Formula; Space group; Method; Result
Tl3InV2Cl9; C2/m; r²SCAN+U+rVV10; magnetic moment per atom 0.0 μ_B/atom
Rb3TlTh2S6; C2/m; r²SCAN+rVV10; "occupation n_4p per Rb atom 6.0; mean energy of the filled rubidium 4p states measured from the valence band edge -10.83 eV; occupation n_6s per Tl atom 1.9; mean energy of the filled thallium 6s states measured from the valence band edge -3.80 eV; occupation n_6p per Tl atom 1.0; occupation n_6d per Th atom 2.2"